First-principles data

* monoclinic ZrO$_2$ (P2$_1$/c, monoclinic), F substituting for O complexed with N substituting for O, charge -1, spin 1/2, on the O site with 4 Zr at a mean 2.21 Å and the O site with 3 Zr at a mean 2.09 Å, about C1 symmetry, nucleus: Zr with 7 O at 2.08 to 2.26 Å, 3.24 Å from the atom with the most spin: HSE06 hybrid DFT N↑ − N↓ in the atom's Voronoi cell 0.178 electrons, atomic s spin population ρ$_s$ (PAW sphere) 0.014 electrons, p contribution to the site's PAW-sphere spin magnetisation 0.001 electrons, d-orbital spin population in the atom's PAW sphere 0.124 electrons, atomic f spin population ρ$_f$ (PAW sphere) 0.001 electrons
* zinc-blende Si$_{0.5}$Ge$_{0.5}$, Co substituting for Si, an ordered alloy, charge -2, spin 3/2, about Td symmetry, nucleus: Ge with 4 Si at 2.39 to 2.41 Å, 6.05 Å from the atom with the most spin, mean of 12 alike: PBEsol on HSE06 geometries N↑ − N↓ in the atom's Voronoi cell 0.017 electrons
* c-Si, substitutional Se complexed with Cl in an interstitial position, charge 0, spin 1/2, about Cs symmetry, nucleus: Si with 4 Si at 2.35 to 2.36 Å, 4.65 Å from the atom with the most spin, mean of 2 alike: DD-PBE0 on HSE06 geometries (remark: probably depends on the cell's size; sensitive to the k-mesh) N↑ − N↓ in the atom's Voronoi cell 0.004 electrons
* beta-Si$_3$N$_4$ (P6$_3$/m, hexagonal), P substituting for Si complexed with Ti substituting for Si, charge -2, spin 1/2, about C1 symmetry, nucleus: P with 3 N at 1.66 to 1.77 Å, part of the defect, 3.25 Å from the atom with the most spin: DD-PBE0 on HSE06 geometries N↑ − N↓ in the atom's Voronoi cell 0.009 electrons